Simulation summary

A C atom (in C2H5OSi; bonded to 3 H and C) of the adsorbed product of the step O-H* + (O)2Si(OEt)2* → (O)3Si(OEt)* + EtOH (earlier: Si(OEt)4 binds at O-H and loses OEt as EtOH, then the grafted group loses OEt as EtOH to another O-H) on non-crystalline SiO₂ carrying 4.1 OH per nm² of surface (coverage = 0.69/nm2) was studied in HSE06 ΔSCF on r2SCAN+rVV10 geometries (remark: not checked against measurements; one small patch, and a learned potential made the glass; the surface is metastable, as it has a lower form; the product may have lower forms), where its core-level C 1s binding-energy shift (relative to C bonded to 3 H and C in gaseous Si(OEt)4) equals -0.10 eV.
A C atom (bonded to 3 H and Hf, and to Hf of the surface) of intact adsorbed HfCp2Me2 on hydroxyl-covered monoclinic HfO₂(-111) with OH densities of 2.3 nm⁻² (terminal) and 2.3 nm⁻² (bridging) (coverage = 0.76/nm2) was studied in PBEsol ΔSCF on r2SCAN+rVV10 geometries (remark: not checked against measurements), where its core-level C 1s binding-energy shift (relative to C bonded to 3 H and Hf in gaseous HfCp2Me2) equals 0.08 eV.